Compound & Space group & System & Method & Remark & Result \\
\hline
(111)-oriented bixbyite In$_2$O$_3$ with a bare surface & - & Hf atom (bonded to 4 Cl, and to O of the surface) of intact adsorbed HfCl4, adsorption density 0.56 nm⁻² & r2SCAN ΔSCF on r2SCAN+rVV10 geometries & its lab check passed, but had no case like this; partly dissociated, with a bond stretched by over 18%; its calibration, in a metal, may not carry over; at best metastable, as a reacted form is lower; less sure for a transition metal in a compound & Hf 4f7/2 BE (vs. E$_{vac}$ of the adsorbate-free surface, one-point calibration to experiment) 21.99 eV \\
the reaction TaH2Cp2* → TaH2(Cp)* + (Cp)* on N-terminated ε-TaN(10-11) & - & - & harmonic transition-state theory on rev-vdW-DF2 & this method missed its lab check on barriers & log10(k$_{rev}$/s⁻¹) at 300 °C, per site at unit coverages -1.7 \\
monoclinic ZrO$_2$ & P2$_1$/c, No. 14 & $\mathrm{Hf_{Zr}}$–$\mathrm{Ge_{Zr}}$ complex, charge -1, spin 1/2, about C1 symmetry, nucleus: O with 3 Zr at 2.08 to 2.19 Å, 2.57 Å from the atom with the most spin & r2SCAN on HSE06 geometries & this charge is never the stable one; in a test radical the isotropic part was over 25% off the all-electron value & isotropic hyperfine parameter a for ¹⁷O -34.0 MHz; ¹⁷O anisotropic HFCC A$_{aniso}$ (A∥ = A$_{iso}$ + 2A_aniso) -4.98 MHz \\
RhAl intermetallic & Pm$\bar{3}$m, No. 221 & vacancy-mediated Sc diffusion, replacing aluminum, with an aluminum-site vacancy as its partner & r²SCAN & - & scandium Bader net charge in the minimum-energy state 1.57 e; magnetic moment of the scandium atom in the minimum-energy configuration 0 μB; relaxation volume in the lowest-energy state -0.2 Å3; minimum Sc-Rh distance in the ground state 2.62 Å; minimum Sc-Al distance in the ground state 2.98 Å \\
chd adsorbed on Mo(110) precovered with 2.3 acac per nm² & - & 1.75 nm² cell, acac: acetylacetonate, chd: 1,3-cyclohexadiene & optB88-vdW//rev-vdW-DF2 & the same calculation in rev-vdW-DF2 missed its lab check on clean surfaces; the layer has a lower arrangement that the search missed; the clean surface's cell may differ in width & coverage-induced change in adsorption energy from the clean surface (positive if weaker) 1.15 eV \\
hexagonal GaN & - & $\mathrm{F_{i}}$–$\mathrm{Cd_{Ga}}$ complex, charge -1, spin 1/2, about C1 symmetry, nucleus: Ga with 4 N at 1.94 to 1.96 Å, 1.96 Å from the atom with the most spin & DD-PBE0 on HSE06 geometries & the isotropic part lacks core polarization & isotropic hf interaction constant a of ⁶⁹Ga -83.2 MHz; ⁶⁹Ga anisotropic hyperfine parameter b (A∥ = a + 2b) -1.78 MHz \\
HfO$_2$/SiO$_2$ bilayer on (110) silicon & - & Hf atom (bonded to 7 O at 2.04 to 2.67 Å; 3.4 Å from the defect's centre; 2.3 Å into the amorphous HfO2 from the SiO2/HfO2 interface nearest the channel's upper face) at an O vacancy (charge +2; 3.5 Å into the amorphous HfO2 from the SiO2/HfO2 interface nearest the channel's upper face) in a stack & HSE06 ΔSCF & atoms' shifts narrowly missed their lab check; one small model of the interface; includes a wider rearrangement of the stack; atoms move off their sites; the defect has rebonded away from its first site; a final state kept from drawing electrons into an empty level; the frozen core made Hf's shifts 21% too large in test molecules & Hf 4f XPS peak shift toward higher binding energy from the average position inside the amorphous HfO$_2$ before the defect is introduced 1.33 eV \\
In$_{0.5}$Ga$_{0.5}$As(110) (clean surface) & - & C atom (bonded to H and 2 C; one of 5 alike) of intact adsorbed aniline, adsorption density 0.69 nm⁻² & r2SCAN ΔSCF on r2SCAN+rVV10 geometries & not checked against measurements; the alloy is an ordered stand-in & C 1s BE shift vs. C bound to H and 2 C in aniline vapor, averaged over 5 such atoms -0.21 eV; initial-state part of the C 1s shift (relative to C bonded to H and 2 C in gaseous aniline, a mean over 5 such atoms) 1.52 eV; final-state (screening) part of the C 1s shift (relative to C bonded to H and 2 C in gaseous aniline, a mean over 5 such atoms) -1.73 eV \\
Q³ α-cristobalite SiO$_2$(101) surface (4.9 SiOH nm⁻²) & - & loss peak (mostly the antisymmetric C-H stretch of CH3 bonded to Si) in the infrared difference spectrum (after less before, reacting groups only, field normal to the surface, 20 cm-1 line width) of the step O-SiMe3* + AlMe3 → O-AlMe2* + SiMe4 (earlier: SiMe3(NMe2) binds at O-H and loses NMe2 as HNMe2), in-plane cell area of 1.6 nm² & r2SCAN+rVV10 & such values missed their lab check in r2SCAN+rVV10; the product may have lower forms & ν̃_harm 3097 cm^-1 \\
amorphous In-Ga-Zn oxide (In:Ga:Zn = 3:1:1) & - & O atom (bonded to 2 In, 1 Ga and 1 Zn; to 2 In and 1 Ga without the defect; 2.43 Å from the defect) at an O vacancy with one H 2.9 Å away (charge -1; as H on metal; the missing O was bonded to 2 In, 1 Ga and 1 Zn; the metals nearest to the vacant site are In at 1.4 Å, Ga at 1.7 Å, In at 2.5 Å, Zn at 2.5 Å and In at 3.6 Å) & r²SCAN & such values missed their lab check; a learned potential made the glass; metals trap two of the electrons, and in HSE06 such forms are almost never as stable as charge +1; the sign means little, as η is near 1 & ¹⁷O quadrupolar coupling constant C_Q 3.43 MHz; EFG asymmetry parameter η 0.94 \\
polar Pca2₁ phase of Hf$_{0.5}$Zr$_{0.5}$O$_2$ with 12.5 cat.% Gd and F on 6.25% of anion sites & - & 0 GPa, one Hf$_{14}$Zr$_{14}$Gd$_4$O$_{60}$F$_4$ quasirandom supercell, spatially uniform +P to −P switching, cross-plane oxygen motion through Pbcm & HSE06 on r2SCAN+rVV10 geometries & not checked against measurements & energy barrier to polarisation reversal, ΔE$_b$ 164.4 meV per formula unit \\
elementary step Al(CH$_3$)Br* → AlBr* + CH$_3$* on the Al-terminated D0₂₃-ZrAl$_3$(110) slab & - & - & rev-vdW-DF2 & this method missed its lab check & intrinsic activation energy of the surface step, from the adsorbed reactant 0.43 eV \\